Computed values

## LaZnSi (Imma)
r2SCAN results
density ρ: 5.728 g cm⁻³
avg. NN distance rNN: 2.695 angstrom
lattice parameter a: 4.120 angstrom
b-axis lattice constant: 8.912 angstrom
unit-cell parameter c: 7.338 angstrom
average distance from the Si site to its 4 nearest neighbors: 2.624 angstrom

## cubic AlBaF6 (No. 225)
WC results
calculated band-gap energy: 0.00 eV

## orthorhombic ordered Mg0.25Zn0.75Se (No. 25)
mBJ results
harmonic mean of the directional hole effective masses: 0.473 m0

## cubic Pd7Sr (No. 225)
SevenNet-l3i5 (machine-learned potential) results
volume per atom: 17.0 Å3/atom

## TiNiCuZn (F-43m)
PBEsol results
DOS within ~0.2 eV of EF: 0.798 states/eV per atom
average electron speed at the Fermi level: 2.945 10⁵ m/s
Hill shear modulus: 55.83 GPa
E_Hill: 150.4 GPa
second-order elastic constant C11: 195.6 GPa
second-order elastic constant C12: 147.8 GPa

## orthorhombic Zn3CaMgSe5 (No. 44)
HSE06 results
effective mass of electrons: 0.18 m0

## orthorhombic CsHO (No. 36), -3% (001) biaxial strain
r2SCAN+D3(BJ) results
volume per atom: 17.6 Å3/atom

## SrCaPt2Ga4 (Amm2)
PBEsol results
volume per atom: 19.9 Å3/atom

## trigonal AlLiTe2 (No. 164)
r2SCAN+D3(BJ) results
harmonic mean of the directional hole effective masses: 0.353 m0

## rhombohedral ZnFr4AsP (No. 160)
PET-MAD-S 1.6 (machine-learned potential) results
volume per atom: 45.1 Å3/atom

## Ag2LaCu (F-43m)
PBEsol results
lowest optical phonon frequency at Γ (imaginary shown as negative): 61.90 1/cm

## MoSi2-type ZnTi2
PBEsol results
remark: without LO-TO splitting
top zone-centre optical mode: 282 1/cm